Calculated properties

compound & symmetry & case & method & remark & result \\
\hline
ThP2 & Pnma & - & r2SCAN & - & volume 22 Å³/atom \\
γ-Si3N4 & Fd-3m & (100) surface, ending in half a plane of Si over Si2N4, from the bulk band edges & r2SCAN & - & ionization energy 7.1 eV \\
zircon-type HfSiO$_4$ & - & migration of the N$_{\mathrm{O}}$–V$_{\mathrm{O}}$ pair, singly negative & r2SCAN & At the highest saddle the closed shell isn't the lowest electronic state; this method missed its lab check & migration barrier (along [0 1 0]) 4.04 eV \\
ZnSnSb$_{1.25}$P$_{0.75}$ & I$\bar{4}$2d & configurationally random alloy & HSE06 & - & calculated band gap 0.5 eV \\